First-principles data

r2SCAN+U+rVV10 run on Co₂MnO₆ [P-1] finished: exfoliation energy = 22.2 meV/Å², exfoliation energy = 51 meV/atom, layer ionisation energy = 8.82 eV, layer electron affinity = 7.02 eV